First-principles data

Within our DFT code (LDA, rigid bands), H|Ge1Si1|H at −0.48% strain with 6×10¹² electrons per cm² is found to have a gate voltage of 1.38 V and a capacitance-equivalent thickness of 1.72 nm.
Within Quantum ESPRESSO (PBE, charged gate), a Si3 slab terminated by hydrogen on one face and hydrogen on the other with 10¹³ excess electrons per cm² is found to have a gate voltage of 1.67 V and a capacitance-equivalent thickness of 1.72 nm.
Within Quantum ESPRESSO (PBE, charged gate), a Si2 slab terminated by hydrogen on one face and hydrogen on the other with 10¹³ excess electrons per cm² is found to have a gate voltage of 1.86 V and a capacitance-equivalent thickness of 1.69 nm.